DFT (r2SCAN) predicts that monoclinic Ca<sub>2</sub>P<sub>2</sub>Zn [P2<sub>1</sub>/c, #14] has a hole mass (at 24° from the normal to the ab plane) of 0.51 m_e, a hole mass (along b) of 0.85 m_e and a hole mass (at 14° from [10−1]) of 0.95 m_e.
r2SCAN+rVV10 predicts that tetragonal Ag<sub>2</sub>CdI<sub>4</sub> [I-42m, #121] has a hole mass (in the ab plane) of 0.96 m_e and a hole mass (along c) of 1.2 m_e.
DFT (r2SCAN) predicts that triclinic AgCa<sub>2</sub>O<sub>6</sub>Te [P1, #1] has a hole mass (at 12° from [1−10]) of 8.4 m_e and a hole mass (at 17° from [110]) of 11 m_e.
r2SCAN+rVV10 predicts that monoclinic C<sub>4</sub>H<sub>10</sub>Cl<sub>4</sub>MoO<sub>2</sub> [Cc, #9] has a hole mass (at 6° from a) of 21 m_e.
r2SCAN+U predicts that monoclinic AlBa<sub>2</sub>MoO<sub>6</sub> [C2/m, #12] has a hole mass (at 5° from [101]) of 4.9 m_e, a hole mass (along b) of 13 m_e and a hole mass (at 5° from [10−1]) of 42 m_e.
DFT (r2SCAN) predicts that orthorhombic N<sub>5</sub>NbSr<sub>5</sub> [Pbcm, #57] has a hole mass (along c) of 2.0 m_e and a hole mass (along b) of 31 m_e.
DFT (r2SCAN) predicts that monoclinic BeF<sub>4</sub>InTl [P2<sub>1</sub>/m, #11] has a hole mass (along b) of 0.27 m_e, a hole mass (at 5° from c) of 1.4 m_e and a hole mass (at 5° from the normal to the bc plane) of 4.8 m_e.
DFT (r2SCAN) predicts that orthorhombic AgF<sub>6</sub>Sr<sub>2</sub> [Cmce, #64] has a hole mass (along c) of 47 m_e.
r2SCAN+rVV10 gives tetragonal GeNa<sub>2</sub>Se<sub>4</sub>Zn [I-4, #82] a hole mass (in the ab plane) of 1.1 m_e and a hole mass (along c) of 0.38 m_e.
r2SCAN+U gives monoclinic BMnNaO<sub>3</sub> [C2/c, #15] a hole mass (along b) of 5.1 m_e, a hole mass (at 20° from the normal to the ab plane) of 8.8 m_e and a hole mass (at 20° from a) of 15 m_e.
DFT (r2SCAN) gives orthorhombic BaEu<sub>2</sub>O<sub>5</sub>Zn [Pnma, #62] a hole mass (along a) of 1.4 m_e and a hole mass (along b) of 2.6 m_e.
r2SCAN+rVV10 gives triclinic C<sub>31</sub>H<sub>26</sub>N<sub>2</sub>O<sub>4</sub>S<sub>2</sub> [P1, #1] a hole mass (along a) of 17 m_e.